First-principles data

| Formula | Case | Theory | Remark | Result |
|---|---|---|---|---|
| amorphous Al2O3 surface bearing 7.2 OH groups per nm² | reaction [C2H2N3]H* + MoCl5 → [C2H2N3]MoCl4* + HCl at a full inhibitor layer of 1,2,4-triazole (bound by triazole + OH* → C2H2N3* + H2O; 2.7 per nm²), 1.11 nm² supercell, gas pressure 10 Pa | transition-state theory on rev-vdW-DF2//r2SCAN+rVV10 | not checked against measurements; one patch of a glass that a learned potential made; the slab has a lower form; with estimated vibrations | log10 of net reaction events per site per second at 250 °C, disregarding competing reactions -13.7; log10 of net reaction events per site per second at 400 °C, disregarding competing reactions -10.0; log10 of net reaction events per site per second at 550 °C, disregarding competing reactions -8.3 |
| a-Si3N4 with 4.3 NH2/nm² and 4.3 NH/nm² | reaction CF3C2H4SH → C3H4F3S* + H* (by S-H scission, opening one of the surface's Si-N bonds), 1.16 nm² supercell, gas pressure 10 Pa | transition-state theory on ωB97M-V//r2SCAN+rVV10 | r2SCAN+rVV10 missed its lab check on sticking probabilities; its edge-sharing tetrahedra may be unusually reactive; one patch of a glass that a learned potential made; the product can fall back, so it assumes a further step that takes 1 s; the slab has a lower form; with estimated vibrations | log10 of net reaction events per site per second at 150 °C, disregarding competing reactions -9.6; log10 of net reaction events per site per second at 250 °C, disregarding competing reactions -10.6; log10 of net reaction events per site per second at 350 °C, disregarding competing reactions -11.3; log10 of net reaction events per site per second at 450 °C, disregarding competing reactions -11.8 |
| clean W(110) | reaction [C5H14NSi]* + HfCp2Cl2 → Cl* + [C5H14NSi]Hf(C5H5)2Cl* (HfCp2Cl2 = dichlorobis(cyclopentadienyl)hafnium) at a full inhibitor layer of (dimethylamino)trimethylsilane (bound by SiMe3(NMe2) → SiC5H14N* + ½ H2; 2.0 per nm²), 1.48 nm² supercell, gas pressure 10 Pa | transition-state theory on r2SCAN+rVV10 | not checked against measurements; the product can fall back, so it assumes a further step that takes 1 s; the top may be a constrained point on the way into the layer; with estimated vibrations | log10 of net reaction events per site per second at 150 °C, disregarding competing reactions -16.6; log10 of net reaction events per site per second at 250 °C, disregarding competing reactions -16.3; log10 of net reaction events per site per second at 350 °C, disregarding competing reactions -16.0 |
| bare Ir(111) | reaction SiMe3(NMe2) → SiMe3* + NMe2* (SiMe3(NMe2) = (dimethylamino)trimethylsilane), 1.02 nm² cell, gas at 10 Pa | transition-state theory on rev-vdW-DF2//r2SCAN+rVV10 | this method missed its lab check on sticking probabilities; a structure isn't fully relaxed; the product can fall back, so it assumes a further step that takes 1 s; with estimated vibrations | log10 of net reaction events per site per second at 150 °C, disregarding competing reactions -2.6; log10 of net reaction events per site per second at 250 °C, disregarding competing reactions -3.0; log10 of net reaction events per site per second at 350 °C, disregarding competing reactions -4.8; log10 of net reaction events per site per second at 450 °C, disregarding competing reactions -6.4 |
| amorphous SiO2 with 4.1 OH per nm² | reaction O-H* + Mo(C6H6)2 → O-Mo(C6H6)(C6H6·H)*, 1.45 nm² cell, gas at 10 Pa | transition-state theory on r2SCAN+rVV10 | this method missed its lab check on sticking probabilities; a lower path may exist; a structure isn't fully relaxed; one patch of a glass that a learned potential made; the product can fall back, so it assumes a further step that takes 1 s; the slab has a lower form | log10 of net reaction events per site per second at 150 °C, disregarding competing reactions -3.1; log10 of net reaction events per site per second at 250 °C, disregarding competing reactions -5.2; log10 of net reaction events per site per second at 350 °C, disregarding competing reactions -6.6; log10 of net reaction events per site per second at 450 °C, disregarding competing reactions -7.6 |
| Si0.5Ge0.5(100), with OH on each dimer's Si and H on its Ge, on alternate sides of the row | reaction Ge-H* + BuSH → Ge-SBu* + H2 (BuSH = butanethiol), 1.22 nm² supercell, gas pressure 10 Pa | transition-state theory on HSE06-D3(BJ)//r2SCAN+rVV10 | r2SCAN+rVV10 missed its lab check on sticking probabilities; one random arrangement of the alloy; with estimated vibrations | log10 of net reaction events per site per second at 150 °C, disregarding competing reactions -13.1; log10 of net reaction events per site per second at 250 °C, disregarding competing reactions -10.8; log10 of net reaction events per site per second at 350 °C, disregarding competing reactions -9.2; log10 of net reaction events per site per second at 450 °C, disregarding competing reactions -8.1 |
| amorphous HfO2 surface bearing 6.7 OH groups per nm² | reaction O-H* + IMe → O* and (IMe·H)* (IMe = 1,3-dimethylimidazol-2-ylidene), 1.19 nm² supercell, gas pressure 10 Pa | transition-state theory on ωB97M-V//r2SCAN+rVV10 | r2SCAN+rVV10 missed its lab check on sticking probabilities; no saddle was found; one patch of a glass that a learned potential made; the product can fall back, so it assumes a further step that takes 1 s | log10 of net reaction events per site per second at 150 °C, disregarding competing reactions -4.4; log10 of net reaction events per site per second at 250 °C, disregarding competing reactions -3.5; log10 of net reaction events per site per second at 350 °C, disregarding competing reactions -3.3; log10 of net reaction events per site per second at 450 °C, disregarding competing reactions -4.5 |
| dimerized Si(100)-(2×1) surface saturated with one H atom per dimer atom | reaction Si-H* + Ru(tmm)(CO)3 → Si-Ru(CO)3(tmm·H)* (Ru(tmm)(CO)3 = tricarbonyl(trimethylenemethane)ruthenium) at a full inhibitor layer of butylphosphonic acid (bound by BuPO3H2 + H* → PC4H10O3* + H2; 5.1 per nm²), less one molecule per cell,, 1.18 nm² supercell, gas pressure 10 Pa | transition-state theory on r2SCAN+rVV10 | not checked against measurements; a surface atom is drawn up, over an unknown barrier; from a constrained structure, not a true saddle; other bonds change too; the final products' energy is unknown; with estimated vibrations | log10 of net reaction events per site per second at 150 °C, disregarding competing reactions -65.7; log10 of net reaction events per site per second at 250 °C, disregarding competing reactions -53.0; log10 of net reaction events per site per second at 350 °C, disregarding competing reactions -44.3 |
| clean Co(0001) | reaction [C6H5N]H* + Hf(NMe2)4 → [C6H5N]Hf(NMe2)3* + HNMe2 (Hf(NMe2)4 = tetrakis(dimethylamido)hafnium) at a full inhibitor layer of aniline (bound by aniline → C6H6N* + ½ H2; 2.0 per nm²), 1.47 nm² supercell, gas pressure 10 Pa | transition-state theory on r2SCAN+rVV10 | not checked against measurements; an unconfirmed saddle; the separated products may be too high; with estimated vibrations | log10 of net reaction events per site per second at 150 °C, disregarding competing reactions -6.3; log10 of net reaction events per site per second at 250 °C, disregarding competing reactions -6.1; log10 of net reaction events per site per second at 350 °C, disregarding competing reactions -6.0 |
| a-WO3 surface (4.1 OH nm⁻²) representing the native oxide of tungsten | reaction MoO2Cl2 → MoO2Cl* + Cl*, 1.46 nm² supercell, gas pressure 10 Pa | transition-state theory on ωB97M-V//r2SCAN+rVV10 | r2SCAN+rVV10 missed its lab check on sticking probabilities; one patch of a glass that a learned potential made; the product can fall back, so it assumes a further step that takes 1 s; the saddle may be that of another motion; with estimated vibrations | log10 of net reaction events per site per second at 150 °C, disregarding competing reactions -7.6; log10 of net reaction events per site per second at 250 °C, disregarding competing reactions -8.8; log10 of net reaction events per site per second at 350 °C, disregarding competing reactions -9.6; log10 of net reaction events per site per second at 450 °C, disregarding competing reactions -10.2 |
| hydroxylated m-ZrO2(-111) surface (4.5 bridging OH/nm²) | reaction O-H* + HfCl4 → O-HfCl3* + HCl at a full inhibitor layer of butanethiol (bound by BuSH + OH* → C4H9S* + H2O; 3.0 per nm²), less one molecule per cell,, 1.33 nm² supercell, gas pressure 10 Pa | transition-state theory on optB88-vdW//r2SCAN+rVV10 | not checked against measurements; from a constrained structure, not a true saddle; the products lie above the transition state; with estimated vibrations | log10 of net reaction events per site per second at 150 °C, disregarding competing reactions 1.3; log10 of net reaction events per site per second at 250 °C, disregarding competing reactions 3.8; log10 of net reaction events per site per second at 350 °C, disregarding competing reactions 4.1 |
| clean Ru(0001) | reaction Ru(EtCp)2 → C14H17Ru* + H* (by C-H scission; Ru(EtCp)2 = bis(ethylcyclopentadienyl)ruthenium) at a full inhibitor layer of bis(dimethylamino)dimethylsilane (bound by SiMe2(NMe2)2 → SiC6H17N2* + ½ H2; 1.9 per nm²), less one molecule per cell,, 1.57 nm² supercell, gas pressure 10 Pa | transition-state theory on r2SCAN+rVV10 | not checked against measurements; an unconfirmed saddle; assumes that the H is carried off; with estimated vibrations | log10 of net reaction events per site per second at 150 °C, disregarding competing reactions 4.2; log10 of net reaction events per site per second at 250 °C, disregarding competing reactions 4.1; log10 of net reaction events per site per second at 350 °C, disregarding competing reactions 4.1 |
| TiN(100) (clean surface) | reaction Mo(PhEt)2 → Mo(PhEt)* + PhEt* (Mo(PhEt)2 = bis(ethylbenzene)molybdenum) at a full inhibitor layer of bis(dimethylamino)dimethylsilane (bound by SiMe2(NMe2)2 → SiC4H12N* + C2H6N*; 1.1 per nm²), 1.78 nm² supercell, gas pressure 10 Pa | transition-state theory on r2SCAN+rVV10 | not checked against measurements; a structure isn't fully relaxed; from a constrained structure, not a true saddle; the final products' energy is unknown; with estimated vibrations | log10 of net reaction events per site per second at 150 °C, disregarding competing reactions -45.7; log10 of net reaction events per site per second at 250 °C, disregarding competing reactions -37.3; log10 of net reaction events per site per second at 350 °C, disregarding competing reactions -31.6 |
| clean Mo(110) | reaction Ru(tmm)(CO)3 → C7H5O3Ru* + H* (by C-H scission; Ru(tmm)(CO)3 = tricarbonyl(trimethylenemethane)ruthenium) at a full inhibitor layer of acetic acid (bound by AcOH → C2H3O* + O* + ½ H2; 3.9 per nm²), less one molecule per cell,, 1.54 nm² supercell, gas pressure 10 Pa | transition-state theory on rev-vdW-DF2//r2SCAN+rVV10 | not checked against measurements; assumes that the H is carried off; no path to this product was searched; with estimated vibrations | log10 of net reaction events per site per second at 150 °C, disregarding competing reactions -6.9; log10 of net reaction events per site per second at 250 °C, disregarding competing reactions -6.2; log10 of net reaction events per site per second at 350 °C, disregarding competing reactions -5.6 |
| amorphous Ta2O5 surface bearing 4.7 OH groups per nm² | reaction OH* + Hacac → acac* + H2O (Hacac = acetylacetone (enol)), 1.27 nm² supercell, gas pressure 10 Pa | transition-state theory on rev-vdW-DF2//r2SCAN+rVV10 | this method missed its lab check on sticking probabilities; one patch of a glass that a learned potential made; the slab has a lower form | log10 of net reaction events per site per second at 150 °C, disregarding competing reactions 4.4; log10 of net reaction events per site per second at 250 °C, disregarding competing reactions 4.4; log10 of net reaction events per site per second at 350 °C, disregarding competing reactions 4.2; log10 of net reaction events per site per second at 450 °C, disregarding competing reactions 3.8 |
| amorphous TiO2 surface bearing 4.1 OH groups per nm² | reaction O-H* + hexyne → O-(hexyne·H)* (hexyne = 3-hexyne), 1.46 nm² supercell, gas pressure 10 Pa | transition-state theory on optB88-vdW//r2SCAN+rVV10 | r2SCAN+rVV10 missed its lab check on sticking probabilities; one patch of a glass that a learned potential made; the product can fall back, so it assumes a further step that takes 1 s; the saddle may be that of another motion | log10 of net reaction events per site per second at 150 °C, disregarding competing reactions -0.8; log10 of net reaction events per site per second at 250 °C, disregarding competing reactions -3.5; log10 of net reaction events per site per second at 350 °C, disregarding competing reactions -5.4; log10 of net reaction events per site per second at 450 °C, disregarding competing reactions -6.7 |
| bare Cu(111) | reaction Hf(OtBu)4 → C16H35HfO4* + H* (by C-H scission; Hf(OtBu)4 = tetrakis(tert-butoxo)hafnium) at a full inhibitor layer of acetylacetone (enol) (bound by Hacac → C5H7O2* + ½ H2; 2.7 per nm²), less one molecule per cell,, 1.48 nm² cell, gas at 10 Pa | transition-state theory on rev-vdW-DF2//r2SCAN+rVV10 | not checked against measurements; assumes that the H is carried off; the inhibitors move aside, over an unknown barrier; with estimated vibrations | log10 of net reaction events per site per second at 150 °C, disregarding competing reactions -12.1; log10 of net reaction events per site per second at 250 °C, disregarding competing reactions -10.9; log10 of net reaction events per site per second at 350 °C, disregarding competing reactions -10.0 |
| AlN(0001), with NH2 on three in four of the top Al atoms and NH3 on the rest | reaction N-H* + MoO2Br2 → N-MoO2Br* + HBr, 1.00 nm² cell, gas at 10 Pa | transition-state theory on ωB97M-V//r2SCAN+rVV10 | r2SCAN+rVV10 missed its lab check on sticking probabilities; includes a surface proton's move; the adsorbed by-product has given its proton to another atom; the polar slab has an unscreened field | log10 of net reaction events per site per second at 150 °C, disregarding competing reactions -0.2; log10 of net reaction events per site per second at 250 °C, disregarding competing reactions -0.4; log10 of net reaction events per site per second at 350 °C, disregarding competing reactions -0.5; log10 of net reaction events per site per second at 450 °C, disregarding competing reactions -0.6 |
| amorphous MoO3 with 4.1 OH per nm² (a model of molybdenum's native oxide) | reaction O-H* + HfCl4 → O-HfCl3* + HCl at a full inhibitor layer of 3-hexyne (bound by hexyne + H* → C6H11*; 2.7 per nm²), 1.46 nm² cell, gas at 10 Pa | transition-state theory on optB88-vdW//r2SCAN+rVV10 | not checked against measurements; from a constrained structure, not a true saddle; one patch of a glass that a learned potential made; the products lie above the transition state; with estimated vibrations | log10 of net reaction events per site per second at 150 °C, disregarding competing reactions -1.5; log10 of net reaction events per site per second at 250 °C, disregarding competing reactions -0.7; log10 of net reaction events per site per second at 350 °C, disregarding competing reactions -0.2 |